B2GP-PLYP-D3(BJ)//ωB97X-D3(BJ) run on the gas-phase dissociative ionization e⁻ + Mo(PF3)3 → Mo(PF3)2 + PF3⁺ + 2 e⁻ (remark: not checked against measurements; a ground state's spin is unsure) finished: thermochemical threshold energy at 0 K = 14.19 eV
r2SCAN+rVV10 run on SiO₂ glass, one CO2 molecule, diffusion bottleneck of a single cell, in an Si9O9 ring, centered 2.4 Å from the closest atom of the guest-free glass, closest contact d(C–O) = 2.53 Å (remark: a learned potential made the glass) finished: length of the hop over the barrier = 3.3 Å, largest net move of an atom of the glass in the hop over the barrier = 0.3 Å, barrier of that single hop from its shallower side (at coarser settings) = 0.17 eV, barrier of that single hop from its deeper side (at coarser settings) = 0.30 eV
r2SCAN+rVV10//rev-vdW-DF2 run on the reaction Al(CH3)* + H* → Al* + CH4* on Mo(111) (remark: this method puts whole depositions too far uphill) finished: reaction energy (each species adsorbed separately) = 0.24 eV
r2SCAN + T-matrix and Boltzmann transport run on 3C-SiC, vanadium dopant on a C site, q = +3, V relaxed off-site to a vacancy–interstitial-like geometry, no electron–phonon scattering, defect density 1e20 cm⁻³ (remark: this method missed its lab check on dopants that give free carriers; the defect's scattering is probably a little low; may not be converged in the phonon mesh) finished: reduction of the lattice thermal conductivity at 300 K = 65 %, added thermal resistivity at 300 K = 3.7 m K/kW
LC-ωPBE-D3(BJ)/SMD//B3LYP-D4 run on the aqueous oxidation of the Si-Si bond of SiF-Si at a corner of a ten-atom cage cut from silicon and capped with H, as on a (111) face (a cluster model of silicon) by peracetic acid, 3 further explicit waters, etchant at 1 mol/L, multistep oxidation (remark: this method missed its lab check) finished: Gibbs energy of the reactant complex relative to the separated reactants (25 °C) = 22.6 kJ/mol, Gibbs energy of the intermediate relative to the separated reactants (adduct, 25 °C) = 75.4 kJ/mol, Gibbs energy of the second transition state relative to the separated reactants (Si-O forms, Si-Si breaks, O-O breaks and H transfer, 25 °C) = 104.0 kJ/mol, Gibbs energy of the product complex relative to the separated reactants (25 °C) = -469.9 kJ/mol
ωB97M-V/C-PCM//B3LYP-D4 run on oxidation of the Ge–Si bond in the SiGe cluster model Ge(SiH₃)(OH)₂-SiH₃ by HO₂⁻ in water, 1 further explicit water, etchant at 1 mol/L, multistep oxidation (remark: this method missed its lab check; with so few waters the separated reactants lie too high, so the etchant seems too reactive) finished: Gibbs energy of the reactant complex relative to the separated reactants (25 °C) = -7.0 kJ/mol, Gibbs energy of the first transition state relative to the separated reactants (Si-O forms, 25 °C) = -2.7 kJ/mol, Gibbs energy of the first intermediate relative to the separated reactants (with the bond whole, 25 °C) = -39.1 kJ/mol, Gibbs energy of the second intermediate relative to the separated reactants (with the bond broken and nothing in its place, 25 °C) = -56.2 kJ/mol, Gibbs energy of the third transition state relative to the separated reactants (Ge-O forms and O-O breaks, 25 °C) = -12.0 kJ/mol, Gibbs energy of the product complex relative to the separated reactants (25 °C) = -478.5 kJ/mol
HSE06 hybrid DFT run on monoclinic HfZrO₄ in Pc, defect pair of an O interstitial and an O interstitial, polar orthorhombic phase, Hf and Zr in alternate (001) planes, charge +1, spin 1/2, about C1 symmetry, nucleus: O with 2 Hf at 2.04 to 2.15 Å and 1 Zr at 2.19 Å, 2.44 Å from the atom with the most spin (remark: this charge is never the stable one) finished: principal ¹⁷O hyperfine value (smallest in size) = 2.21 MHz, principal ¹⁷O hyperfine value (middle in size) = 2.57 MHz, principal ¹⁷O hyperfine value (largest in size) = -25.0 MHz, core-polarization part of the isotropic ¹⁷O hyperfine coupling = 7.50 MHz
ωB97M-V//r2SCAN+rVV10 run on MgCp2 adsorbed on bare bixbyite In2O3(111), coverage 0.56 per nm², intact (remark: not checked against measurements; partly dissociated, with a bond stretched by over 18%) finished: adsorption energy (negative if bound) = -2.00 eV
RPBE-D3//r2SCAN+rVV10 run on GeH4 adsorbed on amorphous Si3N4 with 4.3 NH2 and 4.3 NH per nm², coverage 0.86 per nm², intact (remark: not checked against measurements; one small patch, and a learned potential made the glass; the surface is metastable, as it has a lower form) finished: adsorption energy (negative if bound) = -0.36 eV
rev-vdW-DF2 run on CCOH adsorbed on the Cu(111) surface (remark: this method missed its lab check) finished: formation energy (against CH4(g), H2O(g) and H2(g)) = 4.59 eV
RPBE//r2SCAN+rVV10 run on Re(0001) at a terrace loading of 1.0 Br/nm², etch step *ReBr + *Br → ReBr2(g) (the Re is an adatom, and takes Br from the terrace), 1.05 nm² supercell (remark: not checked against measurements; the open-shell product is less sure) finished: reaction energy (to the separated products) = 4.92 eV, desorption energy of the gaseous product = 4.59 eV
HSE06 hybrid DFT run on W_Ga accompanied by added F near the interface of an a-SiO₂ layer on a-InGaZnO₄ (model #2), z = 2.5 Å into amorphous InGaZnO₄, with z = 0 at interface 1 (remark: one site in one model; includes a wider rearrangement of the stack; not checked against measurements) finished: binding energy (positive if bound) relative to interstitial F 7.0 Å into the amorphous InGaZnO4 (Fermi level at the VBM of amorphous InGaZnO4) = -2.07 eV, binding energy (positive if bound) relative to interstitial F 7.0 Å into the amorphous InGaZnO4 (Fermi level at mid-gap of amorphous InGaZnO4) = 1.01 eV, binding energy (positive if bound) relative to interstitial F 7.0 Å into the amorphous InGaZnO4 (Fermi level at the CBM of amorphous InGaZnO4) = 1.04 eV
r2SCAN+rVV10 run on a-Ta₂O₅ (4.7 OH/nm²), reaction Mo(CO)6 → Mo(CO)5* + CO, surface cell area 1.27 nm² (remark: this method missed its lab check on barriers; one patch of a glass that a learned potential made; the slab has a lower form) finished: activation barrier (from the adsorbed state) = 1.24 eV, transition-state energy (relative to the separated reactants) = 0.42 eV
r2SCAN meta-GGA run on a Ga vacancy near the interface of Al2O3 on GaN(0001), 6.1 Å into the GaN from interface 1, the Ga face, (0001), of GaN against Al2O3, at a site bonded to 4 N (remark: one site in one model; a metastable level in HSE06; the defect moves or rebonds away from this site; not converged with the cell's size; a broken-symmetry spin state; the same calculation in HSE06 missed its lab check) finished: transition level above valence band of GaN (+2/+1) = 0.30 eV
HSE06 + Boltzmann transport with a constant mean free path run on L12 LuPt₃, r²SCAN geometry (remark: the same calculation in r2SCAN missed its lab check) finished: ordinary weak-field Hall coefficient at 295 K (negative if electron-like) = 3.13 ×10⁻¹⁰ m³/C
r2SCAN+rVV10 run on free-standing fluorite (Fm-3m) CeO₂(110) slab with 8 cation layers, uncapped, biaxial strain: -2% (remark: not checked against measurements) finished: in-plane stress along the cell's 5.32 Å edge (of the equally strained bulk crystal, positive if tensile) = -7.64 GPa, in-plane stress perpendicular to the cell's 5.32 Å edge (of the equally strained bulk crystal, positive if tensile) = -4.99 GPa, in-plane shear stress magnitude along the cell's 5.32 Å edge (of the equally strained bulk crystal) = 0.02 GPa, surface stress along the cell's 5.32 Å edge (positive if tensile) = -0.06 N/m, surface stress perpendicular to the cell's 5.32 Å edge (positive if tensile) = 3.64 N/m, magnitude of the shear surface stress along the cell's 5.32 Å edge = 0.01 N/m